Formula & Space group & System & Method & Remark & Result \\
\hline
cubic RuRb$_2$I$_6$ & Fm-3m & - & r2SCAN+rVV10 & - & largest spin moment on one atom 1.467 μB \\
monoclinic AuBa$_2$S$_3$ & C2/m & - & DFT (PBEsol) & - & density of states within about 0.4 eV of the Fermi level 0.098 states/eV per atom \\
trigonal Pd$_2$Co$_5$Fe (11-20) & P3m1 & film thickness 6.4 Å & HSE12 & doubtful: the cells may be in different spin or electronic states, so their differences needn't come from the stated change & work function 4.3 eV \\
orthorhombic MoW$_2$NbS$_8$ & Pmm2 & Nb$_{\mathrm{i}}^{×}$, supercell size: 24 atoms & rev-vdW-DF2 & doubtful: the cells may differ in a second way, such as a distortion that only some of them made, so their differences needn't come from the stated change & density of states within about 0.4 eV of the Fermi level 0.270 states/eV per atom \\
tetragonal Al$_2$Ru$_3$Ti & P4/mmm & Vac$_{\mathrm{Ru}}^{×}$ (next to 8 Al), supercell size: 24 atoms & optB86b-vdW & doubtful & density of states within about 0.4 eV of the Fermi level 0.588 states/eV per atom \\
orthorhombic Al$_2$Pd$_5$Y & Fmmm & Sn$_{\mathrm{Al}}$, substituted fraction x = 1/8 & r2SCAN meta-GGA & doubtful: a label or description may not fit the structure that was computed & lattice constant a 5.861 Å; lattice constant b 5.865 Å \\
tetragonal Cd$_7$Se$_5$Te$_2$ & I-4m2 & Cd$_{\mathrm{Te}}^{×}$, 28-atom supercell, elemental reference states & r2SCAN meta-GGA & - & formation energy 3.3 eV \\
orthorhombic GaCuAu$_4$ (100) & Cmmm & film thickness 8.3 Å & r2SCAN+rVV10 & - & surface energy 1.3 J/m² \\
trigonal ZrMgSb$_2$ & P-3m1 & - & optB86b-vdW & doubtful: it includes the strain energy of another functional's geometry & formation energy -0.5 eV per atom \\
orthorhombic In$_6$TiSc$_5$ (001) & Immm & film thickness 19.9 Å & DFT (PBEsol) & - & work function 3.8 eV \\
tetragonal Hg$_2$STe & P-4m2 & Sb$_{\mathrm{Te}}$, substituted fraction x = 1/8 & r2SCAN meta-GGA & - & calculated gap between filled and empty levels 0.000 eV \\
BiGa$_4$In & - & (11-20) slab, thickness ≈ 7 Å & r2SCAN meta-GGA & - & work function 4.1 eV \\
monoclinic GaIn$_3$Se$_2$S$_2$ & Pm & two-dimensional (2D) nanosheet, 2-layer & HSE06@PBE & doubtful & ionization potential 6.4 eV \\
monoclinic V$_2$Ti$_3$N$_4$ (110) & C2/m & film thickness 11.1 Å & DFT (PBEsol) & - & surface energy 3.5 J/m² \\
orthorhombic NiMoB$_2$ & Pnma & Ni$_{\mathrm{Mo}}^{×}$, supercell size: 32 atoms & r2SCAN+rVV10 & - & density of states within about 0.4 eV of the Fermi level 0.341 states/eV per atom \\
trigonal Al$_2$Ti$_3$Hf & P-3m1 & Ta$_{\mathrm{Hf}}$, substituted fraction x = 1/6 & DFT-LDA & doubtful: it includes the strain energy of another functional's geometry & substitution energy 0.2 eV \\